Calculated properties

compound & symmetry & case & functional & net spin magnetization integrated over the cell [μB] & highest spin magnetic moment among all atomic sites [μB] \\
\hline
Cl8 I3 Sb1 & P-1 & O incorporated on the Cl sublattice (O$_\text{Cl}$) (site 2 of 4), 1 of 24 replaced & r2SCAN+D3(BJ) & 1 & 0.409 \\
InAlO3 & P63/mmc & neutral In vacancy, 30-atom cell & LDA & 3 & 0.318 \\
antiperovskite Y$_3$TlC & - & Ge incorporated on the Tl sublattice (Ge$_\text{Tl}$), 1 of 8 replaced & PBEsol0 & 3 & 0.099 \\
wurtzite aluminium arsenide & P6$_3$mc & neutral As vacancy (V$_\text{As}$), calculated in a cell of 48 atoms & GGA-PBE & 1 & 0.130 \\